Simulation summary

* CaPTe3 (No. 148): r2SCAN+rVV10 formation energy per atom -0.7 eV atom⁻¹